[r²SCAN ΔSCF] amorphous indium gallium zinc oxide with an atomic ratio of In:Ga:Zn = 1:3:6, hydroxyl's O at an O vacancy holding two H (charge +2) (remark: a learned potential made the glass; some sites aren't minima in HSE06; some sites include a lasting rearrangement of the glass): 1σ scatter in ΔEB(O 1s) over 4 sites = 0.39 eV
[r²SCAN ΔSCF] amorphous indium gallium zinc oxide with an atomic ratio of In:Ga:Zn = 5:1:6, hydroxyl's O at an O vacancy holding two H (charge +2) (remark: a learned potential made the glass; some sites include a lasting rearrangement of the glass): 1σ scatter in ΔEB(O 1s) over 4 sites = 0.34 eV
[r²SCAN ΔSCF] amorphous In2O3 (a-In2O3), O atom (of those within 4 Å) whose 1s level changes most at an O vacancy (charge +2) (remark: not checked against measurements; a learned potential made the glass; some sites aren't minima in HSE06; some sites include a lasting rearrangement of the glass): 1σ scatter in ΔEB(O 1s) over 16 sites = 0.42 eV
[LAK ΔSCF on r²SCAN geometries] amorphous InGaZnO4 generated with a cooling rate of 3 K/ps, hydroxyl's O at interstitial H (charge +1) (remark: a learned potential made the glass; some sites include a lasting rearrangement of the glass): 1σ scatter in ΔEB(O 1s) over 26 sites = 0.29 eV
[LAK ΔSCF on r²SCAN geometries] indium gallium oxide (amorphous, 2 In per 1 Ga), O atom (of those within 4 Å) whose 1s level changes most at interstitial H (charge -1) (remark: not checked against measurements; a learned potential made the glass; some sites include a lasting rearrangement of the glass; most sites probably have a lower form): 1σ scatter in ΔEB(O 1s) over 8 sites = 0.36 eV
[r²SCAN ΔSCF] amorphous indium gallium zinc oxide with an atomic ratio of In:Ga:Zn = 3:2:1, O atom (of those within 4 Å) whose 1s level changes most at an O vacancy (charge +2) (remark: not checked against measurements; a learned potential made the glass; some sites include a lasting rearrangement of the glass): 1σ scatter in ΔEB(O 1s) over 8 sites = 0.51 eV
[r²SCAN ΔSCF] indium zinc oxide (amorphous, 1 In per 1 Zn), hydroxyl's O at interstitial H (charge -1; with two electrons trapped on metals) (remark: a learned potential made the glass; most sites may ionize in a larger cell; some sites aren't minima in HSE06; most sites include a lasting rearrangement of the glass; most sites are probably less stable than at charge +1): 1σ scatter in ΔEB(O 1s) over 16 sites = 0.48 eV
[LAK ΔSCF on r²SCAN geometries] amorphous Ga-Zn oxide (Ga:Zn = 1:2), O atom (of those within 4 Å) whose 1s level changes most at interstitial H (charge -1) (remark: not checked against measurements; a learned potential made the glass; some sites include a lasting rearrangement of the glass; most sites probably have a lower form): 1σ scatter in ΔEB(O 1s) over 8 sites = 0.27 eV